Computed values

| Formula | Space group | Case | Method | Remark | Result |
|---|---|---|---|---|---|
| Li2UBr6 | C2/m | (010) surface, 11.7 Å film | DFT-PBEsol | - | net moment 0.2 μB/atom |
| AuInNi$_4$ | F-43m | mercury atom occupying a gold lattice site, substitution level 1/4 | rVV10 | not the ground state; doubtful | density of states within about 0.4 eV of the Fermi level 1.188 states/eV per atom |
| Ca2MgWN4 | Pmn21 | - | PET-MAD-S 1.6 (machine-learned potential) | - | volume 15 Å³/atom |
| Al$_6$BGaN$_8$ | F-43m | neutral boron-on-nitrogen antisite (next to 1 B), 32-atom supercell, referenced to the pure elements | DFT-PBEsol | - | defect formation energy 5.8 eV |
| Au$_4$Cu$_2$Zn$_3$ | - | thin (001)-oriented layer, ca. 12 Å thick, in the ordered crystal's own setting, outermost Au sites occupied by Pd | DFT-HSE06 | - | work function 4.5 eV |
| Cd2PbGeP4 | I-4 | - | DFT-r2SCAN | - | hole mass (harmonic mean over directions) 0.169 m_e; shear modulus (Hill average) 31.86 GPa; Young's modulus (Hill average) 82.00 GPa; energy of mixing from CdGeP2 and CdPbP2 in the I-42d structure 4.949 meV/atom; Poisson's ratio (Hill average) 0.287; longitudinal speed of sound in a polycrystal 4.494 km/s |
| Mg3Hf2TaN6 | C2/m | neutral O interstitial, 36-atom cell | DFT-r2SCAN | - | largest shift of a host atom 0.395 Å |
| PtAg | Pmmn | (010) surface, 9.4 Å film | DFT (LDA) | doubtful: it includes the strain energy of another functional's geometry | surface energy 1.6 J/m2 |
| HfN$_2$Ta | P-3m1 | - | DFT-HSE06 | - | density of states within about 0.2 eV of the Fermi level 0.327 states/eV per atom; mean Fermi velocity 5.978 10⁵ m/s |
| MgPd$_4$Zn$_3$ | P4/mmm | - | DFT-r2SCAN | - | energy of formation -0.6 eV/atom |
| MgYbGa4 | P-6m2 | - | DFT-HSE06 | - | theoretical band gap 0.0 eV |
| AlGa$_4$N$_6$Sc | P3m1 | - | DFT (LDA) | - | theoretical widest gap near the Fermi level 2.495 eV; theoretical gap between filled and empty levels 2.495 eV |
| CuO$_8$W$_2$Y | P2/c | - | DFT-PBEsol | - | theoretical widest gap near the Fermi level 1.029 eV; theoretical gap between filled and empty levels 1.029 eV |
| AlCu$_2$Ni | I-4m2 | neutral copper monovacancy (site 1 of 2), 32-atom simulation cell | r2SCAN+rVV10 | - | density of states within about 0.4 eV of the Fermi level 0.394 states/eV per atom |
| FeNi$_5$Pd$_2$ | I4/mmm | neutral palladium monovacancy, 32-atom simulation cell | HISS | doubtful: the cells may be in different spin or electronic states, so their differences needn't come from the stated change | density of states within about 0.4 eV of the Fermi level 0.222 states/eV per atom; spin polarisation near the Fermi level -7.79 %; net spin moment of the cell 32.05 μB; largest spin moment on one atom 3.316 μB |
| Ag$_5$In$_3$ | Cmmm | germanium atom occupying an indium lattice site (next to 8 Ag and 4 In), substitution level 1/12 | DFT-r2SCAN | - | density of states within about 0.4 eV of the Fermi level 0.294 states/eV per atom |
| Co$_2$FeNi$_4$ | R3m | (11-20)-oriented surface, thickness t = 4.9 Å | DFT-PBEsol | - | surface energy 2.8 J/m2 |
| AgBiF$_2$S | Cmcm | - | DFT-PBEsol | - | volume 19 Å³/atom |
| InNi$_5$V | P4/mmm | neutral indium-on-vanadium antisite, 28-atom supercell, referenced to the pure elements | SOGGA11 | doubtful: it includes the strain energy of another functional's geometry | defect formation energy 1.6 eV |
| Al$_4$Co$_2$CuNi | Pmm2 | ruthenium atom occupying a cobalt lattice site (site 1 of 2), substitution level 1/8 | SG4 | - | density of states within about 0.4 eV of the Fermi level 0.413 states/eV per atom |
| Ni$_2$PSiY | I4mm | - | DFT-PBEsol | - | density of states within about 0.2 eV of the Fermi level 0.418 states/eV per atom |
| arsenopyrite-type AsFeTe | - | (010)-oriented surface, thickness t = 12.1 Å | DFT (LDA) | - | electron affinity 4.9 eV |
| RaMgPH | P3m1 | - | DFT-r2SCAN | - | hole mass (harmonic mean over directions) 0.848 m_e |
| CdMgZr$_6$ | Cmmm | - | OFR2 | - | volume 22 Å³/atom |